| Crystal | Case | Method | Remark | Result |
|---|---|---|---|---|
| Pca2₁ HfO2 with 6.25% Al on cation sites, compensated by vacancies on 1.56% of O sites | (001) epitaxial film, biaxial strain of -1%, alloy modelled by one Hf30Al2O63 SQS, spatially uniform switching by oxygen transit through the metal planes, via Pbcm | r²SCAN+rVV10 | - | volume per cation at the transition state 31.89 Å³; calculated band gap E_g (at the transition state) 3.98 eV |
| Pca2₁ Hf0.5Zr0.5O2 with 3.12% Ca on cation sites, compensated by vacancies on 1.56% of O sites | (001) film under +1% biaxial strain, one quasirandom Zr16Hf15CaO63 supercell, lowest of the unconstrained polarization-reversal paths found, 32 f.u. reversed | r²SCAN+rVV10 | - | volume per cation at the transition state 34.35 Å³; calculated band gap E_g (at the transition state) 4.05 eV |
| Pca2₁ Hf0.5Zr0.5O2 with 6.25% La on cation sites, compensated by vacancies on 1.56% of O sites | (001) epitaxial film, biaxial strain of -3%, alloy modelled by one Hf15Zr15La2O63 SQS, spatially uniform switching where the spacer layers turn polar and the polar layers turn into spacers | r²SCAN+rVV10 | - | volume per cation at the transition state 32.81 Å³; calculated band gap E_g (at the transition state) 4.00 eV |
| Al0.75Sc0.25N:Ga (16.7 cat%), layered hexagonal structure with the layers fixed flat | stress-free, Al28Sc12Ga8N48 SQS supercell, one configuration | r²SCAN+rVV10 | - | V/N_cation 21.60 Å³; c-to-a ratio 1.270 |
| layered hexagonal (held flat) GaN with B on 16.7% of the cation sites | clamped to the wurtzite phase's (0001) plane at -1% biaxial strain, one quasi-random Ga40B8N48 cell | r²SCAN+rVV10 | - | V/N_cation 21.91 Å³; c-to-a ratio 1.802; (σ_xx + σ_yy)/2 with z along the plane normal, tensile positive -13.0 GPa |
| GaN:Lu (8.33 cat%), layered hexagonal structure with the layers fixed flat | epitaxially strained to the (0001) plane of the wurtzite phase at +3% biaxial strain, single Ga44Lu4N48 SQS | r²SCAN+rVV10 | - | V/N_cation 22.74 Å³; c-to-a ratio 1.438; (σ_xx + σ_yy)/2 with z along the plane normal, tensile positive -4.4 GPa |
| Al-doped, O-deficient Pca2_1 Hf0.5Zr0.5O2 with Al on 6.25% of cation sites and O vacancies on 1.56% (charge-compensating) plus 1.56% (uncompensated) of the O sites | 0 GPa, one Hf15Zr15Al2O62 quasirandom supercell, spatially uniform +P to −P switching, tetragonal pathway | r²SCAN+rVV10 | the tetragonal structure is distorted | volume per cation at the transition state 33.26 Å³; calculated band gap E_g (at the transition state) 1.46 eV |
| wurtzite GaN with La on 8.33% of the cation sites | stress-free, one quasi-random Ga44La4N48 cell, lowest unconstrained path found for polarization reversal in 48 formula units | r²SCAN+rVV10 | - | volume per cation at the transition state 24.57 Å³; c/a ratio at the transition state 1.654; calculated band gap E_g (at the transition state) 1.81 eV |
| Ti-doped polar orthorhombic Hf0.5Zr0.5O2 (Pca2₁) with Ti on 6.25% of cation sites | polar-phase (111) in-plane lattice, ε_∥ = -1%, this phase in its lowest-energy epitaxial orientation, single quasirandom Hf15Zr15Ti2O64 supercell | r²SCAN+rVV10 | - | V/N_cation 32.80 Å³; (σ_xx + σ_yy)/2 with z along the plane normal, tensile positive -4.1 GPa |
| Ce-doped antipolar orthorhombic Pbca Hf0.25Zr0.75O2 with 6.25% of the cation sites occupied by Ce | stress-free, Zr23Hf7Ce2O64 SQS supercell, one configuration | r²SCAN+rVV10 | - | V/N_cation 33.94 Å³ |
| polar orthorhombic (Pca21) ZrO2 with N on 3.12% of the anion sites and compensating vacancies on 1.56% of the O sites | (001) film at -2% biaxial strain, Zr32O61N2 cell | r²SCAN+rVV10 | - | V/N_cation 33.12 Å³; mean anion polar displacement (fluorite reference) 0.288 Å; (σ_xx + σ_yy)/2 with z along the plane normal, tensile positive -9.7 GPa |
| Mg/Ge co-substituted wurtzite GaN with cation-site fractions of 16.7% Mg and 16.7% Ge | stress-free, Ga32Mg8Ge8N48 SQS supercell, one configuration | r²SCAN+rVV10 | - | V/N_cation 22.94 Å³; c-to-a ratio 1.621; average internal parameter u 0.3778 |
| wurtzite AlN with La on 16.7% of the cation sites | (0001) film at 0% biaxial strain, one quasi-random Al40La8N48 cell, lowest unconstrained path found for polarization reversal in 48 formula units | r²SCAN+rVV10 | - | volume per cation at the transition state 24.03 Å³; c/a ratio at the transition state 1.624; calculated band gap E_g (at the transition state) 2.64 eV |
| Si-substituted wurtzite GaN (cation-site fraction 12.5%) with compensating cation vacancies (cation-site fraction 4.17%) | stress-free, Ga40Si6N48 SQS supercell, one configuration | r²SCAN+rVV10 | - | V/N_cation 21.97 Å³; c-to-a ratio 1.627; average internal parameter u 0.3771 |
| Al0.67Sc0.33N:Ga (8.33 cat%), layered hexagonal structure with the layers fixed flat | epitaxially strained to the (0001) plane of the wurtzite phase at -1% biaxial strain, single Al28Sc16Ga4N48 SQS | r²SCAN+rVV10 | - | V/N_cation 20.72 Å³; c-to-a ratio 1.416; (σ_xx + σ_yy)/2 with z along the plane normal, tensile positive -31.6 GPa |
| Pca2₁ HfO2 with 3.12% Mg on cation sites, compensated by vacancies on 1.56% of O sites | (111) epitaxial film, biaxial strain of -3%, alloy modelled by one Hf31MgO63 SQS, spatially uniform switching where the spacer layers turn polar and the polar layers turn into spacers | r²SCAN+rVV10 | - | volume per cation at the transition state 32.80 Å³; calculated band gap E_g (at the transition state) 4.46 eV |